Computed values

[DD-PBE0 on HSE06 geometries] rutile SnO2 (space group P42/mnm, no. 136), Ir dopant on a Sn site (Ir_{Sn}), charge +2, spin 1/2, about D2h symmetry, nucleus: Sn with 6 O at 2.04 to 2.24 Å, 3.77 Å from the atom with the most spin, mean of 4 alike: N↑ − N↓ in the atom's Voronoi cell = 0.002 electrons